First-principles data

m-HfO2, Ba(Hf)-Nb(Hf), charge -2, spin 1/2, about C1 symmetry, nucleus: Nb with 7 O at 1.92 to 2.38 Å, part of the defect and with the most spin
functional: HSE06
remark: transition-metal guests' couplings missed their lab check; much of the isotropic part may be the PAW potential's error; the PAW potential put a test molecule's isotropic part far off; the orbital term is left out, and may be large
A_iso(⁹³Nb): -265 MHz